Simulation summary

Crystal  Space group  Case  Functional  Result
cubic rubidium auride  Pm3̄m  (001) in-plane biaxial strain of +2.25%, no out-of-plane cell relaxation  HSE06@PBE  computed direct gap E_g,dir 2.142 eV
In3GaPAs3  Pmm2  -  DFT (PBEsol)  unit cell dimension a 4.190 Å; lattice parameter b 4.194 Å; unit cell dimension c 11.89 Å; mass per unit volume 5.325 g/cc; mean nearest-neighbour (NN) spacing 2.545 Å
orthorhombic K₂TiAs₂  Ibam  -  DFT (PBE)  mass per unit volume 2.851 g/cc; mean nearest-neighbour (NN) spacing 2.847 Å; unit cell dimension a 7.277 Å; lattice parameter b 13.49 Å; unit cell dimension c 6.548 Å; average of the 4 shortest interatomic distances from the Ti site 2.487 Å
Hf2N  P42/mnm  at 16 GPa  DFT-LDA  density of states within about 0.2 eV of the Fermi energy 0.420 states/eV per atom